{"formula": "Ba2Au12Ge7(3-2-11) slab", "sg": "P-3", "xc": "r2SCAN meta-GGA", "surface energy [J m⁻²]": 0.61}
{"formula": "VSiN3", "sg": "P-3m1", "xc": "HSE06 hybrid DFT", "theoretical VBM–CBM gap [eV]": 1.25}
{"formula": "SrIr4In2Ge4", "sg": "I-42m", "xc": "r2SCAN meta-GGA", "volume [A^3/atom]": 19.2}
{"formula": "InSnNb2S4", "sg": "P3m1", "xc": "r2SCAN+rVV10", "volume [A^3/atom]": 20.8}